Calculated properties

Calculations on Ba2AuP [Fm-3m] with PBEsol (remark: without LO-TO splitting) yield a highest Γ-point phonon frequency of 146 cm-1.